{"formula": "splitting of chemisorbed SiH3F into adsorbed SiH2F and a hydrogen adatom on Si-terminated CoSi2(111)", "xc": "rev-vdW-DF2", "length of the breaking Si-H bond in the transition state [angstrom]": 1.70, "TS imaginary mode frequency with a frozen slab (absolute value) [cm-1]": 238, "total net Bader charge of the adsorbed species in the TS geometry [e]": -0.22, "zero-point vibrational energy correction to the forward reaction barrier [eV]": -0.05}
{"formula": "fcc rhodium(111) electrodes sandwiching roughly 10 Å of melt-quenched TiN", "case": "the lowest in energy of 3 small samples, listed from the bottom up, close-packed rows parallel, the two leads twinned", "xc": "r2SCAN", "remark": "this method missed its lab check; a learned potential made the glass; the film is partly ordered; it has moments that may be an artifact", "lowest unrelaxed work of separation among the cuts [J/m²]": 3.60, "work of separation after relaxation at the weakest rigid cleavage plane [J/m²]": 3.10, "unrelaxed separation work between the underlying Rh and the TiN [J/m²]": 5.19, "rigid work of separation between the TiN and the upper Rh [J/m²]": 4.09}
{"formula": "alpha-quartz silica", "sg": "P3221", "case": "nitrogen–fluorine complex (N_O–F_i), global-minimum configuration found for each charge state", "xc": "HSE06", "remark": "the supercell may bias an open shell's anisotropy; it may have changed its form; not checked against measurements", "hydrostatic strain-induced shift in formation energy for charge state q = -1 at ΔV/V = -1.5%, with E_F at the valence band maximum [meV]": 79, "change in defect formation energy at -2% biaxial strain in the (001) plane for charge state -1, with the Fermi level at the VBM [meV]": 256}
{"formula": "wurtzite aluminum nitride", "case": "substitutional germanium on the aluminum site", "xc": "DD-RSH-CAM", "nearest-neighbour distance d_NN of Ge (neighbour: N), charge +1 [angstrom]": 1.86, "germanium displacement from the lattice site in the +1 charge state [angstrom]": 0.01, "nearest-neighbour distance d_NN of Ge (neighbour: N), charge -1 [angstrom]": 2.00, "germanium displacement from the lattice site in the -1 charge state [angstrom]": 0.03}
{"formula": "hydroxylated m-HfO2(-111) with 2.3 terminal and 2.3 bridging OH groups per nm²", "case": "band of the O-H stretch of OH bonded to Hf (one mode per cell) at the reacting site before the step O-H* + SiMe3(NMe2) → O-SiMe3* + HNMe2, simulation cell of 1.3 nm²", "xc": "rev-vdW-DF2", "remark": "such values missed their lab check in r2SCAN+rVV10", "harmonic vibrational frequency [cm-1]": 3684}
{"formula": "Si–Si bond-breaking reaction of F⁻ with Si(GeH3)2(OH)-SiH3, a cluster model for SiGe, in water", "case": "3 additional explicit water molecules, 1 M etchant, associative mechanism", "xc": "ωB97M-V/C-PCM//B3LYP-D4", "remark": "this method missed its lab check; the change with temperature is unreliable", "lg(k/s⁻¹) per bond from Eyring theory at 80 °C and c(etchant) = 1 mol/L": 2.3}
{"formula": "Cl⁻ production by DEA to gas-phase CoHCl with CoH as the neutral fragment", "xc": "PBE0-D3(BJ)//ωB97X-D3(BJ)", "remark": "not checked against measurements", "thermochemical reaction threshold ΔE(0 K) [eV]": 0.51}
{"formula": "an extra Li atom in amorphous In2O3", "case": "Fermi level at mid-gap", "xc": "r2SCAN", "remark": "not checked against measurements; a learned potential made the glass", "q of the most stable charge state [e]": 1}